DFT results

Calculations on the (010) surface of LiTaO3 (Cmcm) (7.5 Å film) with DFT-PBEsol yield a surface energy per unit area of 3.13 J/m2.